Simulation summary

Compound & Symmetry & Theory & Result \\
\hline
In2La5Sn2 & Cmce & r2SCAN meta-GGA & volume 33.9 Å³/atom \\
ordered Sr1.5Ca1.5Ag2 & Amm2 & r2SCAN meta-GGA & colour CIELAB (L*) 85; colour CIELAB (a*) 2; colour CIELAB (b*) 3; colour CIELAB (C*) 3 \\